SevenNet-0 (machine-learned potential) run on Sr5SnSe6 (C2/m), (010) facet, 19.6 Å film finished: surface energy per unit area = 0.5 J/m2
DFT-HSE06 run on Sc2SiSe (R-3m), (10-10) surface, 10.9 Å film (remark: doubtful: it includes the strain energy of another functional's geometry) finished: surface energy per unit area = 1.7 J/m2